With vdW-DF, we obtain for Ba4Sr3CaTe8 (R-3m) (remark: doubtful: it includes the strain energy of another functional's geometry) an energy relative to the composition-weighted average of BaSrTe2 and BaCaTe2 in their R-3m forms of 3.448 meV atom⁻¹.